First-principles data

At the DFT-r2SCAN level, LaCeCu2O2S2 in P4mm shows a modulus of the copper nuclear quadrupole coupling e²Qq/h of 4.32 MHz, a highest Cu NQR frequency of 2.28 MHz, a principal component of the electric field gradient at the oxygen site of 0.96 ×10²¹ V/m², an asymmetry parameter of the electric field gradient at O of 0.23, a modulus of the oxygen nuclear quadrupole coupling e²Qq/h of 0.596 MHz and a highest O NQR frequency of 0.177 MHz.
According to DFT-r2SCAN, tetragonal GdIr₄B₄ in P4₂/n has a modulus of the iridium nuclear quadrupole coupling e²Qq/h of 225 MHz and a highest Ir NQR frequency of 128 MHz.
At the DFT-r2SCAN level, orthorhombic ZrPd₃Au₂ in Cmmm shows a modulus of the gold nuclear quadrupole coupling e²Qq/h of 140 MHz and a highest Au NQR frequency of 70.0 MHz.
At the r2SCAN+rVV10 level, tetragonal CaAu₂F₁₂ in P-4m2 shows a modulus of the gold nuclear quadrupole coupling e²Qq/h of 173 MHz and a highest Au NQR frequency of 86.8 MHz.
According to r2SCAN+rVV10, Cs3RbAu2P2 in Pm has a modulus of the gold nuclear quadrupole coupling e²Qq/h of 801 MHz and a highest Au NQR frequency of 400 MHz.
According to DFT-r2SCAN, trigonal Cs₃CaHg₂F₉ in P-3m1 has a modulus of the mercury nuclear quadrupole coupling e²Qq/h of 1.15 MHz and a highest Hg NQR frequency of 0.577 MHz.
According to DFT-r2SCAN, trigonal Ba₂Au₆Ge in P-3m1 has a modulus of the gold nuclear quadrupole coupling e²Qq/h of 166 MHz and a highest Au NQR frequency of 92.0 MHz.
According to DFT-r2SCAN, Mg3IrAg2In3 in P-62m has a modulus of the iridium nuclear quadrupole coupling e²Qq/h of 61.0 MHz, a highest Ir NQR frequency of 30.5 MHz and a principal component of the electric field gradient at the silver site of 1.17 ×10²¹ V/m².
At the DFT-r2SCAN level, monoclinic Ni₂IrSn₄ in C2/m shows a modulus of the iridium nuclear quadrupole coupling e²Qq/h of 269 MHz and a highest Ir NQR frequency of 144 MHz.
At the DFT-r2SCAN level, tetragonal Li₂LaNpO₂Se₂ in P4mm shows a modulus of the lanthanum nuclear quadrupole coupling e²Qq/h of 40.8 MHz, a highest La NQR frequency of 8.75 MHz, a principal component of the electric field gradient at the oxygen site of -0.79 ×10²¹ V/m², an asymmetry parameter of the electric field gradient at O of 0.59, a modulus of the oxygen nuclear quadrupole coupling e²Qq/h of 0.490 MHz and a highest O NQR frequency of 0.139 MHz.
According to r2SCAN+rVV10, orthorhombic Cs₂OsBr₂F₄ in Fmmm has a modulus of the osmium nuclear quadrupole coupling e²Qq/h of 591 MHz and a highest Os NQR frequency of 300 MHz.
At the DFT-r2SCAN level, tetragonal La₂IrAu₃Al₄ in P-4m2 shows a modulus of the iridium nuclear quadrupole coupling e²Qq/h of 171 MHz and a highest Ir NQR frequency of 85.7 MHz.
According to DFT-r2SCAN, tetragonal BaIrInGe in P4/nmm has a modulus of the iridium nuclear quadrupole coupling e²Qq/h of 232 MHz and a highest Ir NQR frequency of 116 MHz.
At the DFT-r2SCAN level, orthorhombic MnAuZn₃ in Cmcm shows a modulus of the gold nuclear quadrupole coupling e²Qq/h of 101 MHz and a highest Au NQR frequency of 50.8 MHz.
At the r2SCAN+rVV10 level, CsHgInI4 in P21/m shows a modulus of the mercury nuclear quadrupole coupling e²Qq/h of 30.5 MHz and a highest Hg NQR frequency of 15.5 MHz.
At the DFT-r2SCAN level, tetragonal Au₂HfIn in P4/mmm shows a modulus of the hafnium nuclear quadrupole coupling e²Qq/h of 797 MHz and a highest Hf NQR frequency of 171 MHz.
According to DFT-r2SCAN, orthorhombic CaIrZnIn in Cmc2₁ has a modulus of the iridium nuclear quadrupole coupling e²Qq/h of 126 MHz and a highest Ir NQR frequency of 70.5 MHz.
According to DFT-r2SCAN, 6H-perovskite Ba₃LuIr₂O₉ has a modulus of the iridium nuclear quadrupole coupling e²Qq/h of 631 MHz and a highest Ir NQR frequency of 315 MHz.
At the DFT-r2SCAN level, orthorhombic Ti₃NiIr₂ZnAl₂ in Amm2 shows a modulus of the iridium nuclear quadrupole coupling e²Qq/h of 352 MHz and a highest Ir NQR frequency of 177 MHz.
At the DFT-r2SCAN level, monoclinic SrIrO₃ in C2/c shows a modulus of the iridium nuclear quadrupole coupling e²Qq/h of 502 MHz and a highest Ir NQR frequency of 257 MHz.
At the DFT-r2SCAN level, CaIrPd in Imma shows a modulus of the iridium nuclear quadrupole coupling e²Qq/h of 295 MHz and a highest Ir NQR frequency of 151 MHz.
According to DFT-r2SCAN, orthorhombic Ba₆IrPd₂ in Pnnm has a modulus of the palladium nuclear quadrupole coupling e²Qq/h of 13.2 MHz and a highest Pd NQR frequency of 3.79 MHz.
According to DFT-r2SCAN, hexagonal Co₃Ir in P6₃/mmc has a modulus of the iridium nuclear quadrupole coupling e²Qq/h of 5.75 MHz and a highest Ir NQR frequency of 2.87 MHz.
According to DFT-r2SCAN, tetragonal Ba₈SrIn₄N in I4/m has a modulus of the indium nuclear quadrupole coupling e²Qq/h of 55.5 MHz, a highest In NQR frequency of 9.25 MHz, a principal component of the electric field gradient at the nitrogen site of 3.19 ×10²¹ V/m², an asymmetry parameter of the electric field gradient at N of 0.00, a modulus of the nitrogen nuclear quadrupole coupling e²Qq/h of 1.58 MHz and a highest N NQR frequency of 1.18 MHz.
At the r2SCAN+U+rVV10 level, MnIrBr6 in P-31m shows a modulus of the iridium nuclear quadrupole coupling e²Qq/h of 184 MHz and a highest Ir NQR frequency of 92.1 MHz.
At the DFT-r2SCAN level, Cs3Rb2OsO6 in C2/m shows a modulus of the osmium nuclear quadrupole coupling e²Qq/h of 358 MHz and a highest Os NQR frequency of 181 MHz.
According to DFT-r2SCAN, tetragonal EuOsRhSi₂ in I-4m2 has a modulus of the osmium nuclear quadrupole coupling e²Qq/h of 197 MHz and a highest Os NQR frequency of 98.5 MHz.
At the r2SCAN+rVV10 level, rhombohedral Rb₃AuTe₂ in R-3c shows a modulus of the gold nuclear quadrupole coupling e²Qq/h of 671 MHz and a highest Au NQR frequency of 335 MHz.
According to DFT-r2SCAN, tetragonal MgTaPt₆ in P4/mmm has a modulus of the tantalum nuclear quadrupole coupling e²Qq/h of 173 MHz and a highest Ta NQR frequency of 37.0 MHz.
According to DFT-r2SCAN, LiCm2OsO6 in P21/c has a modulus of the osmium nuclear quadrupole coupling e²Qq/h of 69.0 MHz and a highest Os NQR frequency of 35.8 MHz.
According to DFT-r2SCAN, hexagonal Ca₂IrAl₃ in P6₃/mmc has a modulus of the iridium nuclear quadrupole coupling e²Qq/h of 227 MHz and a highest Ir NQR frequency of 113 MHz.
According to DFT-r2SCAN, CaRhIr2Ga4 in R-3m has a modulus of the iridium nuclear quadrupole coupling e²Qq/h of 24.8 MHz and a highest Ir NQR frequency of 12.4 MHz.